| compound | system | method | remark | result |
|---|---|---|---|---|
| As substituting for Ga near the interface of HfO₂ on GaAs(110) | 7.1 Å from interface 2 on the GaAs side, lower GaAs (110) abutting HfO₂, 4×As coordination | HSE | one site in one model; this method missed its lab check | isotropic As-75 hyperfine coupling of the atom with the most spin (charge state -1) 1259.1 MHz |
| As replacing Ga near the interface between pseudomorphic In₀.₅Ga₀.₅As and the InP(001) substrate | in In₀.₅Ga₀.₅As, 2.3 Å from interface 1, bonded to 4 As atoms | HSE | one site in one model; this method missed its lab check | isotropic As-75 hyperfine coupling of the atom with the most spin (charge state +1) 250.2 MHz |